DFT results

Task: estimate the r2SCAN meta-GGA result for TiOs2Sn (Fm-3m).
Answer: density 14.61 g/cm³, mean distance to the nearest neighbour 2.723 Å, lattice constant a 6.289 Å and mean distance from the Os site to its 8 nearest neighbours 2.723 Å

Q: What does HSE06 hybrid DFT give for LuSc3S3O4 (Amm2)?
A: The density is 4.864 g/cm³, the mean distance to the nearest neighbour is 2.156 Å, the lattice constant a is 7.813 Å, the lattice constant b is 3.564 Å, the lattice constant c is 11.53 Å and the mean distance from Lu to its 4 nearest neighbours is 2.177 Å.

Q: What does DFT (PBEsol) give for ScLa2 (C2/c)?
A: The density is 5.802 g/cm³, the mean distance to the nearest neighbour is 3.446 Å, the lattice constant a is 10.68 Å, the lattice constant b is 6.164 Å, the lattice constant c is 6.694 Å and the β of the conventional cell is 123.0 °.

Q: What does DFT (PBEsol) give for TaNb2V2 (Cmcm)?
A: The density is 9.865 g/cm³, the mean distance to the nearest neighbour is 2.698 Å, the lattice constant a is 4.439 Å, the lattice constant b is 15.92 Å, the lattice constant c is 4.464 Å and the mean distance from Ta to its 8 nearest neighbours is 2.769 Å.

Task: estimate the r2SCAN meta-GGA result for CsK3Au2BiSb (Pm).
Answer: density 5.459 g/cm³, mean distance to the nearest neighbour 3.129 Å, lattice constant a 6.414 Å, lattice constant b 6.864 Å, lattice constant c 7.121 Å and β of the conventional cell 108.9 °

Task: estimate the r2SCAN meta-GGA result for WSiC2 (Pmc21).
Answer: density 8.819 g/cm³, mean distance to the nearest neighbour 1.910 Å, lattice constant a 3.212 Å, lattice constant b 6.143 Å, lattice constant c 4.503 Å and mean distance from the W site to its 5 nearest neighbours 2.161 Å

Task: estimate the DFT (PBEsol) result for HfCoP (P-6m2).
Answer: density 10.65 g/cm³, mean distance to the nearest neighbour 2.366 Å, lattice constant a 3.754 Å, lattice constant c 3.430 Å and mean distance from the Co site to its 3 nearest neighbours 2.167 Å

Q: What does r2SCAN meta-GGA give for K2SrGeCl6 (R3)?
A: The density is 2.444 g/cm³, the mean distance to the nearest neighbour is 2.785 Å, the lattice constant a is 7.535 Å and the mean distance from the K site to its 6 nearest neighbours is 3.194 Å.

Q: What does HSE06 hybrid DFT give for Li6PO5I (F-43m)?
A: The density is 3.134 g/cm³, the mean distance to the nearest neighbour is 1.870 Å, the lattice constant a is 8.398 Å and the mean distance from the I site to its 12 nearest neighbours is 2.973 Å.

Task: estimate the r2SCAN meta-GGA result for Ag2CdGeTe4 (I-42m).
Answer: density 5.863 g/cm³, mean distance to the nearest neighbour 2.693 Å, lattice constant a 6.361 Å, lattice constant c 12.76 Å and mean distance from the Ge site to its 4 nearest neighbours 2.626 Å

Q: What does HSE06 hybrid DFT give for B7NP6 (I-4m2)?
A: The density is 3.052 g/cm³, the mean distance to the nearest neighbour is 1.898 Å, the lattice constant a is 3.120 Å, the lattice constant c is 30.79 Å and the mean distance from the B site to its 4 nearest neighbours is 1.911 Å.

Task: estimate the HSE06 hybrid DFT result for PbZn3TeSeS2 (Pm).
Answer: density 5.467 g/cm³, mean distance to the nearest neighbour 2.482 Å, lattice constant a 6.056 Å, lattice constant b 4.169 Å, lattice constant c 8.167 Å and β of the conventional cell 96.89 °

Q: What does r2SCAN meta-GGA give for Zr2Ta2Cu (I4/mmm)?
A: The density is 10.76 g/cm³, the mean distance to the nearest neighbour is 2.843 Å, the lattice constant a is 3.324 Å, the lattice constant c is 16.99 Å and the mean distance from the Cu site to its 8 nearest neighbours is 2.874 Å.

Q: What does r2SCAN meta-GGA give for Ta3Nb2Zn (P4/mmm)?
A: The density is 12.70 g/cm³, the mean distance to the nearest neighbour is 2.813 Å, the lattice constant a is 3.351 Å, the lattice constant c is 9.250 Å and the mean distance from the Zn site to its 14 nearest neighbours is 2.978 Å.

Q: What does rVV10 give for Sn2Zn3SeTe4 (R-3m)?
A: The density is 6.267 g/cm³, the mean distance to the nearest neighbour is 2.965 Å, the lattice constant a is 4.246 Å, the lattice constant c is 52.07 Å and the mean distance from the Zn site to its 3 nearest neighbours is 2.920 Å.

Q: What does HSE06 hybrid DFT give for Na2HgGeSe4 (I-42m)?
A: The density is 5.302 g/cm³, the mean distance to the nearest neighbour is 2.615 Å, the lattice constant a is 7.646 Å, the lattice constant c is 6.803 Å and the mean distance from the Na site to its 14 nearest neighbours is 3.467 Å.

Task: estimate the r2SCAN meta-GGA result for In4AsP3 (Pm-3m) (uniaxial strain ∥ [110]: +1%).
Answer: density 6.083 g/cm³, mean distance to the nearest neighbour 2.769 Å, shortest distance from In to its first shell of neighbours 2.769 Å, longest distance from In to its first shell of neighbours 2.780 Å and mean transverse strain -0.304 %

Q: What does r2SCAN meta-GGA give for Fe3Ti2Si (P-3m1)?
A: The density is 6.867 g/cm³, the mean distance to the nearest neighbour is 2.446 Å, the lattice constant a is 4.038 Å, the lattice constant c is 4.990 Å, the mean distance from Si to its 8 nearest neighbours is 2.481 Å and the mean distance from Ti to its 8 nearest neighbours is 2.480 Å.

Task: estimate the HSE06 hybrid DFT result for Cs2Li2Cd2Te3Se (C2).
Answer: density 4.819 g/cm³, mean distance to the nearest neighbour 2.977 Å, lattice constant a 6.512 Å, lattice constant b 15.70 Å, lattice constant c 6.514 Å and β of the conventional cell 90.45 °

Task: estimate the HSE06 hybrid DFT result for CsLiPtF6 (P312).
Answer: density 4.538 g/cm³, mean distance to the nearest neighbour 2.069 Å, lattice constant a 5.351 Å, lattice constant c 6.624 Å and mean distance from the Pt site to its 6 nearest neighbours 1.935 Å

Task: estimate the r²SCAN+rVV10 result for Ti4SnS5Se5 (P3m1).
Answer: density 4.446 g/cm³, mean distance to the nearest neighbour 2.504 Å, lattice constant a 3.539 Å, lattice constant c 29.80 Å and mean distance from the Sn site to its 6 nearest neighbours 2.588 Å

Q: What does r2SCAN meta-GGA give for ScNbO4 (C2/m)?
A: The density is 4.076 g/cm³, the mean distance to the nearest neighbour is 1.929 Å, the lattice constant a is 12.87 Å, the lattice constant b is 3.901 Å, the lattice constant c is 6.855 Å and the β of the conventional cell is 107.1 °.

Task: estimate the DFT (PBEsol) result for Ti2ZrNi (P4/mmm).
Answer: density 6.353 g/cm³, mean distance to the nearest neighbour 2.683 Å, lattice constant a 3.035 Å, lattice constant c 6.970 Å and mean distance from the Zr site to its 14 nearest neighbours 3.054 Å

Q: What does r2SCAN meta-GGA give for VRuNi2 (P4/mmm)?
A: The density is 9.534 g/cm³, the mean distance to the nearest neighbour is 2.500 Å, the lattice constant a is 3.535 Å, the lattice constant c is 3.754 Å and the mean distance from the Ni site to its 12 nearest neighbours is 2.552 Å.